Simulation summary

- gaseous TeCl(NEt2), name: chloro(diethylamido)tellurium: binary-encounter-Bethe (BEB) theory on G0W0 levels//ωB97X-D3(BJ) (remark: not checked against measurements) Maxwellian electron-impact ionization rate coefficient at T_e = 2 eV 1e-15 m³/s, Maxwellian electron-impact ionization rate coefficient at T_e = 3 eV 6.7e-15 m³/s, Maxwellian electron-impact ionization rate coefficient at T_e = 5 eV 3.8e-14 m³/s, Maxwellian electron-impact ionization rate coefficient at T_e = 10 eV 1.8e-13 m³/s
- gaseous Fe(acac)3, name: tris(acetylacetonato)iron: binary-encounter-Bethe (BEB) theory on Hartree-Fock orbitals with an ωB97M-V threshold (remark: not checked against measurements; its ionization threshold is unsure) Maxwellian electron-impact ionization rate coefficient at T_e = 2 eV 1.4e-15 m³/s, Maxwellian electron-impact ionization rate coefficient at T_e = 3 eV 9e-15 m³/s, Maxwellian electron-impact ionization rate coefficient at T_e = 5 eV 5.3e-14 m³/s, Maxwellian electron-impact ionization rate coefficient at T_e = 10 eV 2.8e-13 m³/s
- gaseous Ni(vtms)(CO)2, name: dicarbonyl(vinyltrimethylsilane)nickel: binary-encounter-Bethe (BEB) theory on G0W0 levels//ωB97X-D3(BJ) (remark: not checked against measurements) Maxwellian electron-impact ionization rate coefficient at T_e = 2 eV 8.2e-16 m³/s, Maxwellian electron-impact ionization rate coefficient at T_e = 3 eV 5.8e-15 m³/s, Maxwellian electron-impact ionization rate coefficient at T_e = 5 eV 3.6e-14 m³/s, Maxwellian electron-impact ionization rate coefficient at T_e = 10 eV 1.9e-13 m³/s